Simulation summary

TASK predicts that Sn on Zn's site near the interface of amorphous Al2O3 on amorphous InGaZn4O7 (1.4 Å into the amorphous InGaZn4O7 from interface 2, at a site bonded to 4 O) (remark: one site in one model; shallow levels aren't counted; includes a wider rearrangement of the stack) has a most stable defect charge state with the Fermi energy at the amorphous InGaZn4O7 valence-band edge of 2 e and a defect charge state with the Fermi level at the conduction band edge of amorphous InGaZn4O7 of 0.00 e.
TASK gives extra C atom at an interstitial site near the amorphous HfO2/amorphous InGaZn4O7 interface (4.5 Å into the amorphous InGaZn4O7 from interface 2, bonded to 3 O at charge +4, bonded to 1 Ga + 2 O at charge +2) (remark: one site in one model; shallow levels aren't counted) a most stable defect charge state with the Fermi energy at the amorphous InGaZn4O7 valence-band edge of 4 e and a defect charge state with the Fermi level at the conduction band edge of amorphous InGaZn4O7 of 2 e.